Computed values

## SnGeSi4 [Imm2], (010) slab, 4.0 Å thick hydrogen-passivated film
PW91 results
CBM depth below vacuum: 3.26 eV

## L10 NiCu
GGA-PBE results
remark: doubtful
product of resistivity and electron mean free path along the c direction: 9.205 10⁻¹⁶ Ω m²
mixing enthalpy (reference states: Ni and Cu, both in space group Fm-3m): 49.14 meV atom⁻¹

## beta-PbO [Pbcm], sheet, 3 layers
r2SCAN+D3(BJ) results
CBM depth below vacuum: 2.28 eV

## Cu2Sb (dicopper antimonide), slab cut parallel to the (001) plane, slab thickness of about 12 Å
GGA-PBE results
lattice parameter a: 4.024 Å
mean nearest-neighbor separation: 2.615 Å
thickness between the outermost atoms: 10.13 Å

## Co2B (dicobalt boride) [I4/mcm], (101) slab, thickness t = 8.1 Å
LDA results
workfunction: 4.76 eV

## Ge3Sb2Se6 [Cm]
r2SCAN+rVV10 results
lattice parameter a: 6.787 Å
lattice parameter b: 3.919 Å
unit-cell edge length c: 20.73 Å

## Mo2WTa2 [Fmmm], (010) slab, thickness t = 9.1 Å
GGA-PBEsol results
workfunction: 4.79 eV

## Nb3TiC2N2 [P3m1]
PET-OMAD-S (machine-learned potential) results
E_f: -0.82 eV per atom